r²SCAN predicts that Al2Mg6N (Fm-3m) (in the unit cell of Mg6In2N) has a density of states within about 0.2 eV of the Fermi energy of 0.430 states/eV per atom.
HSE03 gives Ni5Co (P4/mmm) ([110] axis strained uniaxially by +0.8%) (remark: doubtful: the cell isn't fully relaxed) a density of states within about 0.2 eV of the Fermi energy of 0.412 states/eV per atom, a spin polarization P close to the Fermi level of -48.02 %, a largest atomic spin magnetic moment of 2.227 Bohr magnetons, an energy relative to the unstrained structure of 2.298 meV/atom and a uniaxial stress (tension positive) of -0.651 GPa.
HSE predicts that Ti3C2 (R3m) has a density of states within about 0.2 eV of the Fermi energy of 0.446 states/eV per atom.
r2SCAN+rVV10 gives PtSn2S3Te3 (P3m1) a density of states within about 0.2 eV of the Fermi energy of 0.210 states/eV per atom.
rSCAN predicts that Y4AgGa (P4/mmm) has a density of states within about 0.2 eV of the Fermi energy of 1.200 states/eV per atom.
HSE03 gives Ti3TaC4 (Pm-3m) a density of states within about 0.2 eV of the Fermi energy of 0.165 states/eV per atom.
r²SCAN predicts that BaSrTa2O6 (P4/mmm) (+2.4% shear strain between [001] and [110]) has a density of states within about 0.2 eV of the Fermi energy of 0.244 states/eV per atom, an energy relative to the unstrained structure of 1.558 meV/atom and a shear component of the stress tensor of 1.590 GPa.
LDA predicts that Mo5Ti (P-3m1) (remark: doubtful) has a density of states within about 0.2 eV of the Fermi energy of 0.517 states/eV per atom.